{"formula": "Al7Ba2Si", "sg": "P-4m2", "xc": "r2SCAN", "density of states within about 0.2 eV of the Fermi level [states/eV per atom]": 0.197}
{"formula": "Sn2Ge5Si", "sg": "P3m1", "case": "+3% uniaxial strain along [0001], other dimensions held", "xc": "HISS", "calculated band gap [eV]": 0.00}
{"formula": "ordered In0.25Ga0.75Te0.75S0.25", "sg": "P3m1", "xc": "SCAN+rVV10", "hole mass (harmonic mean over directions) [m_e]": 0.239}
{"formula": "AlAu2Ca", "sg": "R-3m", "xc": "HSE12", "density of states within about 0.2 eV of the Fermi level [states/eV per atom]": 0.347, "mean Fermi velocity [10⁵ m/s]": 10.02}